Within DFT (PBEsol), orthorhombic IrNi intermetallic (space group Cmmm) is found to have a cell volume per atom of 12.8 Å³/atom. orthorhombic Ga2AlPAs2 (space group Imm2) was studied in PET-OMat-S (machine-learned potential), where its cell volume per atom equals 22.7 Å³/atom. Within MACE-MPA-0 (machine-learned potential), tetragonal ordered Mg0.5Zn0.5Te (space group P-4m2) is found to have a cell volume per atom of 32.2 Å³/atom. orthorhombic TiWAl intermetallic (space group Fmm2) (uniaxial strain ε = -0.8% along [010]) was studied in PW91, where its cell volume per atom equals 16.2 Å³/atom. Within MACE-MPA-0 (machine-learned potential), monoclinic AgMgHBr2 (space group P2/m) is found to have a cell volume per atom of 22.1 Å³/atom. monoclinic ordered Zr0.5Ti0.5O2 (space group Pc) was studied in DFT (PBE), where its cell volume per atom equals 11.2 Å³/atom. Within DFT (PBEsol), InGaAl2P4 (space group R3m) (+1.5% uniaxial strain along [0001]) is found to have a cell volume per atom of 21.7 Å³/atom. hexagonal ordered Hf0.5Ti0.5N (space group P-6m2) was studied in DFT (PBEsol), where its cell volume per atom equals 10.4 Å³/atom.